{"compound": "hydrogenated a-SiCN containing 39 atom % H (Si36N22C28H54 supercell)", "system": "reaction Si-C + HF → Si-F + H-C of one molecule with one Si-C bond, at a typical Si–C linkage of 1.89 Å, target Si bonded to 3 N and 1 C, leaving C to 2 H and 2 Si, with Si–C–X angles of 107°, 110° and 115°", "method": "transition-state theory on r2SCAN+rVV10", "remark": "not checked against measurements; the glass is a bond-switching model; no tunnelling or back reaction", "log10 of the prefactor in s⁻¹ (including the zero-point term, 900 °C)": 13.1}